Calculated properties

- (3-aminopropyl)triethoxysilane adsorbed on TiN(111), with a full layer of O in the places of the next N, not dissociated, surface concentration 0.68E14 cm-2: rev-vdW-DF2 (remark: an idealized termination; a bond of the surface opens) shortest bond from adsorbate N to surface Ti 2.09 Å